Calculated properties

substitutional carbon (C_O) with additional hydrogen near the a-HfO$_{2}$/a-InGa$_{3}$Zn$_{2}$O$_{8}$ heterointerface, at a depth of 0.1 Å in amorphous HfO$_{2}$ from interface 1 by HISS (remark: one site in one model; the glass itself may hold the carrier; the passivant doesn't stay bonded at the defect; includes a wider rearrangement of the stack; its depth differs with its charge; the same calculation in HSE06 missed its lab check) -> E(+7/+5) − E$_{V}$, with E$_{V}$ of amorphous InGa$_{3}$Zn$_{2}$O$_{8}$ 3.52 eV
substitutional nitrogen (N_O) with additional hydrogen near the a-Al$_{2}$O$_{3}$/a-InGa$_{3}$Zn$_{2}$O$_{8}$ heterointerface, at a depth of 6.3 Å in amorphous InGa$_{3}$Zn$_{2}$O$_{8}$ from interface 1 by hybrid DFT (HSE06) (remark: one site in one model; a metastable level; the glass itself may hold the carrier; includes a wider rearrangement of the stack; an unsure charge correction; this method missed its lab check) -> E(+3/+2) − E$_{V}$, with E$_{V}$ of amorphous InGa$_{3}$Zn$_{2}$O$_{8}$ 2.27 eV